[DFT-r2SCAN] La7Rh5 [Cm]: formation energy = -0.67 eV/atom
[DFT-r2SCAN] VZn2BiO6 [Pnma]: formation energy = -1.91 eV/atom
[DFT-r2SCAN] Au7Cu3 [P4/mmm]: formation energy = -0.04 eV/atom
[DFT-r2SCAN] Pd3Te2 [Cmcm]: formation energy = -0.34 eV/atom